DFT results

With HISS, we obtain for Al_Zn + H near the interface of amorphous HfO$_2$ on amorphous InGaZn$_4$O$_7$ (0.1 Å into the amorphous InGaZn4O7 from interface 1) (remark: one site in one model; shallow levels aren't counted) a stable charge across the gap of amorphous InGaZn4O7 of 2 e.